Computed values

Within PBE0, GdAu3O6 (P-3) is found to have a calculated electronic band gap of 4.02 eV. Within r2SCAN, Ni10Si3O16 (R-3m) is found to have a bulk modulus K of 210 GPa. Within r2SCAN, rhombohedral La4In3 (R-3) is found to have a modulus of rigidity (G) of 17 GPa and a Young's modulus E of 46 GPa. Within B3LYP, cubic copper tantalum selenide (P-43m) is found to have a static ε_r of 5.8. Within HSE06, monoclinic LiAgTiO3 (C2/c) is found to have a net spin moment of 0.00 μB per atom. a monoclinic Mn5FeAs4(20-1) slab (C2/m) was studied in r2SCAN, where its surface energy σ equals 0.77 J m⁻². Within Boltzmann equation in r²SCAN, tetragonal MnGe2O6 (P4_2/mnm) (temperature: 300) (remark: without scattering by spins) is found to have a r2SCAN BTE lattice thermal conductivity at 300 K, averaged over x, y and z of 35.68 W/(m·K), a r2SCAN phonon thermal conductivity κ_ph in the direction of poorest heat conduction at 300 K of 31.5 W/(m·K) and a κ_L anisotropy (max/min) at 300 K from the r²SCAN phonon BTE of 1.39. tetragonal Fe8NiPd3 (P4/mmm) was studied in r2SCAN, where its formation energy per atom equals -0.03 eV/atom. AgCuMgGeTe4 (I-4) (temperature: 300) was studied in r2SCAN, where its r2SCAN-BTE phonon thermal conductivity at 300 K, maximised over all directions equals 2.49 W/(m·K), its direction-averaged phonon thermal conductivity of the isotopically pure crystal at 300 K from the Boltzmann transport equation with r2SCAN equals 2.45 W/(m·K), its proportion of heat-carrying phonon scattering due to four-phonon interactions in an r2SCAN BTE calculation at 300 K equals 19.8 %, its phonon MFP at 50% of cumulative κ_L at 300 K from the Boltzmann transport equation with r2SCAN equals 91.6 nm, its lattice thermal conductivity along the a axis at 300 K from the Boltzmann transport equation with r2SCAN equals 2.49 W/(m·K) and its r2SCAN lattice thermal conductivity κ_L in the b direction at 300 K from the phonon Boltzmann equation equals 2.49 W/(m·K). hexagonal tungsten(IV) selenide (P6_3/mmc) was studied in PBEsol, with HSE06's band energies, where its electron mobility weighted by the density-of-states effective mass to the power 3/2 equals 540 cm2/V·s and its μ_e ∥ c in a uniaxial crystal equals 390 cm2/V·s. Within Boltzmann equation in r²SCAN+U, rhombohedral Cu2Ta4O11 (R-3c) is found to have a mean relative phonon linewidth at 300 K (r2SCAN+U) of 22.8 %. Within HSE06, cubic SnTe3O8 (Ia-3) is found to have a formation energy per atom of -1.14 eV/atom. As measured, it has a formation enthalpy of -1613.7 kJ/mol (cubic, 296 K, Knudsen effusion mass spectrometry).